Simulation summary

low-density non-crystalline InGaZnO4 (mass density 4.75 g/cm³), O atom (bonded to 1 In, 1 Ga and 1 Zn; to 1 In, 1 Ga and 2 Zn without the defect; 3.20 Å from the defect) at interstitial H (charge -1; as a hydroxyl; nearest metals In at 2.5 Å, Zn at 2.6 Å, In at 2.8 Å, Zn at 2.8 Å and Zn at 2.8 Å); HSE06 on r²SCAN geometries (remark: such values missed their lab check; a learned potential made the glass; metals trap two of the electrons, and in HSE06 such forms are almost never as stable as charge +1; includes a lasting rearrangement of the glass; the sign means little, as η is near 1); quadrupole coupling C_Q of ¹⁷O: -5.21 MHz
reaction Ni(Cp)* + H* → Ni* + CpH* on Al/Ni-terminated NiAl(110); harmonic transition-state theory on RPBE//rev-vdW-DF2 (remark: the saddle is only one stage's, and another may be higher; DFT didn't follow the whole path); log10 of the forward rate constant in s⁻¹ (200 °C, per site at unit coverages): -18.5; log10 of the forward rate constant in s⁻¹ (300 °C, per site at unit coverages): -13.1; log10 of the forward rate constant in s⁻¹ (400 °C, per site at unit coverages): -9.4; log10 of the backward rate constant in s⁻¹ (300 °C, per site at unit coverages): 5.1
surface reaction CH3C(C)CH(a) → CH2C(C)CH(a) + H(a) on the N termination of ε-TaN(10-11); rev-vdW-DF2 (remark: not checked against measurements); reaction energy (each species adsorbed separately): -0.12 eV
ordered Hf0.5Zr0.5O2 (Pc, no. 7), Va_Hf-Va_O complex, polar o-phase, (001) planes stacked Hf/Zr/Hf/Zr, q = -1, spin state S = 1/2, O site with a first shell of 2 Hf + 1 Zr at d_avg = 2.11 Å, local symmetry ~C1; DD-PBE0 on HSE06 geometries (remark: this charge is never the stable one); net spin on all the Hf atoms: -0.01 electrons; net spin on all the O atoms: 1.03 electrons; net spin on all the Zr atoms: -0.02 electrons
interstitial H in the Pt(111) subsurface, H adlayer at 14.8 at./nm² (7 at./cell), most weakly held atom buried at its energetically preferred site no more than 2.15 Å down, rest of the layer still on the surface; BEEF-vdW on rescaled rev-vdW-DF2 geometries (remark: the same calculation in rev-vdW-DF2 missed its lab check on pure metals); energy relative to H on the surface: 0.60 eV
bare Cu(111) slab, tetrakis(dimethylamido)hafnium adsorbed on a full inhibitor layer of CF3COOH (bound by CF3COOH → C2O2F3* + ½ H2; 6.1 per nm²), less one molecule per cell,, 1.48 nm² surface unit cell; transition-state theory on optB88-vdW//r²SCAN+rVV10 (remark: not checked against measurements; with estimated vibrations); Arrhenius activation energy of molecular desorption (250 °C): 1.26 eV; log10 of the rate constant of molecular desorption in s⁻¹ (150 °C): 7.3; log10 of the rate constant of molecular desorption in s⁻¹ (250 °C): 10.2; log10 of the rate constant of molecular desorption in s⁻¹ (350 °C): 12.1
amorphous gallium zinc oxide (1:2 Ga:Zn) with one O replaced by Cl, fourfold O site in the pristine host, with Ga at 1.92 Å and Zn at 1.96, 1.99 and 2.09 Å; HSE (remark: a learned potential made the glass; not checked against measurements; one site in one model; includes a lasting rearrangement of the glass); transition level below conduction band (+1/-1): -0.52 eV
amorphous 5:1:6 indium-gallium-zinc oxide, O atom (bonded to 3 In and 1 Ga at 1.90 to 2.41 Å), pristine, quenched model 3; r²SCAN with semicore states (remark: such values missed their lab check; a learned potential made the glass); quadrupole coupling C_Q of ¹⁷O: 2.73 MHz
β-silicon nitride, Au_i, in the lowest-energy configuration along its migration path; GGA-PBEsol (remark: not checked against measurements); isotropic principal value of the elastic dipole (positive if it expands the crystal) (charge -1, Fermi level at the valence band top): 6.9 eV
bare Ru(0001), tricarbonyl(trimethylenemethane)ruthenium adsorbed on a full inhibitor layer of trimethylamine (bound by NMe3 → C3H8N* + ½ H2; 3.2 per nm²), 1.57 nm² cell; transition-state theory on r²SCAN+rVV10 (remark: not checked against measurements; it binds more strongly between the inhibitors; rates may be too high at low temperature; with estimated vibrations); Arrhenius activation energy of molecular desorption (250 °C): 0.58 eV; log10 of the prefactor of molecular desorption in s⁻¹ (250 °C): 17.6; log10 of the rate constant of molecular desorption in s⁻¹ (150 °C): 10.6; log10 of the rate constant of molecular desorption in s⁻¹ (250 °C): 12.0; log10 of the rate constant of molecular desorption in s⁻¹ (350 °C): 12.9
isolated system of one neutral sodium atom and one neutral selenium atom, zero of energy at infinitely separated atoms, lowest electronic state obtained; scalar-relativistic PBE0 (remark: not checked against measurements); interaction energy (1.1 Å apart): 39.57 eV; interaction energy (1.2 Å apart): 26.75 eV; interaction energy (1.3 Å apart): 18.40 eV; interaction energy (1.4 Å apart): 12.63 eV; interaction energy (1.5 Å apart): 8.467 eV; interaction energy (1.6 Å apart): 5.396 eV
gas-phase dissociation AlMe(OAc) → Al(OAc) + CH3; r²SCAN-D4//ωB97X-D3(BJ) (remark: not checked against measurements); bond dissociation energy at 0 K: 2.02 eV
B at the Σ9 (221)[1-10] symmetric tilt grain boundary in fcc Rh, interstitial, 1.15 solute atoms per nm²; r²SCAN; shortest B-Rh distance: 2.09 Å; Bader charge of the B solute: 0.17 e; expansion normal to the boundary, relative to the clean one: 0.05 Å
gas-phase dissociation RhCp(NCMe)⁺ → Rh(NCMe) + Cp⁺, NCMe: acetonitrile; ωB97M-V//ωB97X-D3(BJ) (remark: not checked against measurements); dissociation energy at 0 K: 5.79 eV
180° domain wall on (10-10) in R3c LiNbO3, 180° X wall, ε_xx = ε_yy = +3%, z ∥ polar axis; GGA-PBEsol (remark: not checked against measurements); wall energy: 152 mJ/m²; barrier for the whole wall to move one step: 15.3 mJ/m²; change in polarization across the wall: 151.5 μC/cm²
the gas-phase dissociation Mo(NtBu) → Mo + NtBu; B2GP-PLYP-D3(BJ)//ωB97X-D3(BJ) (remark: not checked against measurements; a ground state's spin is unsure; spin-contaminated); bond dissociation energy at 0 K: 3.73 eV